Simulation summary

We ran DFT-PBEsol on Zn4STe3 (space group Cm) and found that its onset of strong absorption (10 per μm) is 2.503 eV, its reflectance at 589 nm is 29.51 %, its refractive index at 589 nm is 3.371, its extinction coefficient at 589 nm is 0.153, its refractive index at 193 nm is 1.558 and its extinction coefficient at 193 nm is 2.364.
When orthorhombic YScS₃ (space group Cmcm, no. 63) is calculated with DFT-r2SCAN, the onset of strong absorption (10 per μm) is 2.764 eV, the reflectance at 589 nm is 26.95 %, the refractive index at 589 nm is 3.147, the extinction coefficient at 589 nm is 0.182, the refractive index at 193 nm is 2.015 and the extinction coefficient at 193 nm is 1.948.
We ran OFR2 on orthorhombic Ag₂CdSiS₄ (space group Pmn2₁, no. 31) and found that its onset of strong absorption (10 per μm) is 2.991 eV, its reflectance at 589 nm is 22.33 %, its refractive index at 589 nm is 2.782, its extinction coefficient at 589 nm is 0.151, its refractive index at 193 nm is 2.164 and its extinction coefficient at 193 nm is 1.653.
When the Hf_{Zr} defect in monoclinic ZrTeSe₄ (space group P2/m, no. 10) (1 in every 4 substituted) is calculated with DFT (LDA), the onset of strong absorption (10 per μm) is 1.218 eV, the reflectance at 589 nm is 47.34 %, the refractive index at 589 nm is 3.782, the extinction coefficient at 589 nm is 2.421, the refractive index at 193 nm is 1.232 and the extinction coefficient at 193 nm is 1.665.
When stannite Cu₂HgGeS₄ (space group I4̄2m, no. 121) is calculated with DFT-r2SCAN, the onset of strong absorption (10 per μm) is 1.675 eV, the reflectance at 589 nm is 28.82 %, the refractive index at 589 nm is 3.012, the extinction coefficient at 589 nm is 0.911, the refractive index at 193 nm is 2.102 and the extinction coefficient at 193 nm is 1.390.
We ran rev-vdW-DF2 on monoclinic Se₂Te (space group C2, no. 5) (remark: doubtful) and found that its onset of strong absorption (10 per μm) is 0.773 eV.
We ran DFT-HSE06 on triclinic In₂AlAsSb₂ (space group P1, no. 1) and found that its onset of strong absorption (10 per μm) is 1.958 eV, its reflectance at 589 nm is 38.61 %, its extinction coefficient at 589 nm is 0.668, its refractive index at 193 nm is 1.015 and its extinction coefficient at 193 nm is 2.423.
We ran DFT-HSE06 on Cd2Ta2O7 (space group C2/m) and found that its onset of strong absorption (10 per μm) is 5.334 eV, its reflectance at 589 nm is 9.886 %, its refractive index at 589 nm is 1.917, its extinction coefficient at 589 nm is 0.000, its refractive index at 193 nm is 2.417 and its extinction coefficient at 193 nm is 0.656.
We ran DFT-r2SCAN on tetragonal GeO₂ and found that its onset of strong absorption (10 per μm) is 4.957 eV, its reflectance at 589 nm is 11.21 %, its refractive index at 589 nm is 2.007, its extinction coefficient at 589 nm is 0.000, its refractive index at 193 nm is 2.256 and its extinction coefficient at 193 nm is 0.266. In the lab, GeO2 (P42/mnm) shows a refractive index of 2.05 (tetragonal, rutile).
When LaAgS2O8 (space group P-3m1) is calculated with DFT-HSE06, the onset of strong absorption (10 per μm) is 7.524 eV, the reflectance at 589 nm is 5.428 %, the refractive index at 589 nm is 1.607, the extinction coefficient at 589 nm is 0.000, the refractive index at 193 nm is 1.824 and the extinction coefficient at 193 nm is 0.008.
When the neutral Liᵢ defect in cubic Ca₆PtO₈ (space group Fm3̄m, no. 225) (30 atoms per supercell) is calculated with MS0, the onset of strong absorption (10 per μm) is 2.078 eV, the reflectance at 589 nm is 21.44 %, the refractive index at 589 nm is 2.573, the extinction coefficient at 589 nm is 0.578, the refractive index at 193 nm is 1.861 and the extinction coefficient at 193 nm is 1.342.
We ran TASK on Th3As4 (space group I-43d) and found that its onset of strong absorption (10 per μm) is 1.464 eV, its reflectance at 589 nm is 40.77 %, its refractive index at 589 nm is 3.912, its extinction coefficient at 589 nm is 1.514, its refractive index at 193 nm is 2.123 and its extinction coefficient at 193 nm is 2.164.
When SiP (space group Pnnm) is calculated with r2SCAN0, the onset of strong absorption (10 per μm) is 2.952 eV, the reflectance at 589 nm is 29.17 %, the refractive index at 589 nm is 3.349, the extinction coefficient at 589 nm is 0.000, the refractive index at 193 nm is 2.744 and the extinction coefficient at 193 nm is 2.746.
We ran DFT-HSE06 on lithium niobate-type MgTiO₃ and found that its onset of strong absorption (10 per μm) is 5.325 eV, its reflectance at 589 nm is 12.15 %, its refractive index at 589 nm is 2.070, its extinction coefficient at 589 nm is 0.000, its refractive index at 193 nm is 2.713 and its extinction coefficient at 193 nm is 1.388. In experiments on MgTiO3 (geikielite (hexagonal), R-3), the refractive index is 2.19 (mean index).
When černýite (Cu₂CdSnS₄) is calculated with DFT-PBEsol, the onset of strong absorption (10 per μm) is 1.284 eV, the reflectance at 589 nm is 23.65 %, the refractive index at 589 nm is 2.719, the extinction coefficient at 589 nm is 0.644, the refractive index at 193 nm is 2.177 and the extinction coefficient at 193 nm is 1.741.
We ran HSE12 on Cu2ZnGeSe4 (space group Fmm2) and found that its onset of strong absorption (10 per μm) is 1.832 eV, its reflectance at 589 nm is 29.99 %, its refractive index at 589 nm is 3.311, its extinction coefficient at 589 nm is 0.578, its refractive index at 193 nm is 2.463 and its extinction coefficient at 193 nm is 1.619.
We ran DFT-PBEsol on orthorhombic Ba₂SnTeS₆ (space group Pmn2₁, no. 31) and found that its onset of strong absorption (10 per μm) is 1.537 eV, its reflectance at 589 nm is 36.65 %, its refractive index at 589 nm is 3.858, its extinction coefficient at 589 nm is 0.871, its refractive index at 193 nm is 1.580 and its extinction coefficient at 193 nm is 2.093.
When tetragonal ordered Zn₀.₂Cd₀.₈Se (space group I4̄, no. 82) is calculated with DFT-r2SCAN, the onset of strong absorption (10 per μm) is 2.800 eV, the reflectance at 589 nm is 21.68 %, the refractive index at 589 nm is 2.709, the extinction coefficient at 589 nm is 0.279, the refractive index at 193 nm is 1.791 and the extinction coefficient at 193 nm is 1.737.
We ran SCAN+rVV10 on monoclinic Sn₄Hg₂Se₃Te₃ (space group Pm, no. 6) and found that its onset of strong absorption (10 per μm) is 1.090 eV, its reflectance at 589 nm is 50.05 %, its refractive index at 589 nm is 3.682, its extinction coefficient at 589 nm is 2.750, its refractive index at 193 nm is 1.270 and its extinction coefficient at 193 nm is 1.764.
When monoclinic Ir₂As₂TeSe (space group P2₁, no. 4) is calculated with DFT-PBEsol, the onset of strong absorption (10 per μm) is 1.775 eV, the reflectance at 589 nm is 50.99 %, the refractive index at 589 nm is 5.692, the extinction coefficient at 589 nm is 1.296, the refractive index at 193 nm is 1.596 and the extinction coefficient at 193 nm is 2.647.
When orthorhombic Ca₂Pb₄TeSe₃S₂ (space group Pmm2, no. 25) is calculated with N12-SX, the onset of strong absorption (10 per μm) is 2.132 eV, the reflectance at 589 nm is 36.55 %, the refractive index at 589 nm is 4.005, the extinction coefficient at 589 nm is 0.443, the refractive index at 193 nm is 1.321 and the extinction coefficient at 193 nm is 2.119.
When orthorhombic Cs₂LiAgBrCl₃ (space group Pmm2, no. 25) is calculated with DFT-PBEsol, the onset of strong absorption (10 per μm) is 4.157 eV, the reflectance at 589 nm is 9.738 %, the refractive index at 589 nm is 1.907, the extinction coefficient at 589 nm is 0.000, the refractive index at 193 nm is 2.392 and the extinction coefficient at 193 nm is 0.616.
When orthorhombic ZnIn₂GeN₄ (space group Fmm2, no. 42) is calculated with DFT-PBEsol, the onset of strong absorption (10 per μm) is 2.280 eV, the reflectance at 589 nm is 22.48 %, the refractive index at 589 nm is 2.745, the extinction coefficient at 589 nm is 0.373, the refractive index at 193 nm is 2.276 and the extinction coefficient at 193 nm is 1.210.
When orthorhombic Bi₂OS₂ (space group Cmc2₁, no. 36) is calculated with GW (G₀W₀@r2SCAN), the onset of strong absorption (10 per μm) is 2.739 eV, the reflectance at 589 nm is 31.82 %, the refractive index at 589 nm is 3.588, the extinction coefficient at 589 nm is 0.000, the refractive index at 193 nm is 1.354 and the extinction coefficient at 193 nm is 2.122.